With r2SCAN+rVV10, we obtain for a (100)-oriented AlGe3Sb surface in Pnma an ionisation energy of 4.51 eV.
Calculations on Li2Ti3Pd2AuInAl2 in Imm2 with B3LYP (remark: without LO-TO splitting) yield a top zone-centre optical mode of 425 cm⁻¹.
With DFT-HSE06, we obtain for Zn5BeSe4Br4 in P-42m a computed E_g of 3.48 eV.
Calculations on a (100)-oriented Lu3Ga2Al3O12 garnet surface with DFT-r2SCAN yield a γ_surf of 1.74 J/m².
Calculations on sulvanite-type Cu3TaSe4 with DFT-r2SCAN yield a mean atomic volume of 22.8 Å^3/atom.
Calculations on β-brass (CuZn) with r2SCAN+rVV10 yield a modulus of rigidity (G) of 42 GPa and an E of 115 GPa. When it is measured, the shear modulus is 36.9 GPa (298 K, Hill average of single-crystal elastic constants, ultrasonic). When CuZn (bcc) is measured, the Young's modulus is 98.067 GPa (polycrystal).
Calculations on the (01-13) surface of Mg6GaSi2 in P-3m1 with DFT-r2SCAN yield a γ_surf of 0.86 J/m².
With PBEsol, for the best-conducting or the mean polarisation, we obtain for Al20Si4P15 in Pmma (wavelength: 555, thickness: 200) (remark: above a zero of ε1 at 1.09 eV that is too damped to count) a lowest plasmon energy for the most conductive or the average polarisation of 16.36 eV.
Calculations on Ti8N7 in P4332 with DFT-r2SCAN yield a mean atomic volume of 10.1 Å^3/atom.
Calculations on V3BrCl2F6 in C2/m with r2SCAN+U+rVV10 yield a formation energy from the elements of -2.54 eV per atom.
With HSE06, on the structure from r2SCAN+U, of the electrons alone, at long wavelengths, we obtain for Mn6Ti5Ge7O30 in P-1 a n_max − n_min of 0.103 and an index of refraction (n) of 2.062.
With DFT-r2SCAN, we obtain for Sn2Ge in P42/ncm (temperature: 300) a lattice thermal conductivity along the c axis at room temperature (BTE, r2SCAN) of 13.09 W/(m·K).
With r2SCAN+rVV10, we obtain for Li2InAlSi2 in I-42d a D_calc of 3.17 g/cm³, a ΔE vs. competing phases of 19 meV/atom and a cohesive energy E_c of 3.44 eV per atom.
Calculations on a (0001)-oriented ScGeSe3 surface in R-3 with r2SCAN+rVV10 yield a γ_surf of 0.15 J/m².
With DFT-r2SCAN, we obtain for Tl2O in P-3m1 a computed E_g of 0.82 eV.
Calculations on CaPdO2 in C2/m (temperature: 300) with Boltzmann equation in PET-MAD, on a structure that the potential relaxed and DFT didn't yield a coherence fraction κ_C/κ_L at room temperature (MLIP, BTE) of 0.60 %, a fraction of the scattering of heat-carrying phonons arising from four-phonon (4ph) processes at room temperature in a Boltzmann transport calculation with a machine learning interatomic potential (MLIP) of 4.8 %, a phonon mean-free-path at a normalised accumulated thermal conductivity of 0.5 at room temperature (Peierls–Boltzmann equation, ML interatomic potential) of 43.6 nm, a 300 K lattice thermal conductivity (LTC) along a from the Peierls–Boltzmann equation using a machine-learned potential of 10.35 W/(m·K), a MLIP-based phonon thermal conductivity in the b direction at room temperature from Boltzmann transport theory of 37.26 W/(m·K) and a lattice contribution to the c-axis thermal conductivity at room temperature from Boltzmann transport theory with a machine learning potential (MLP) of 15.06 W/(m·K).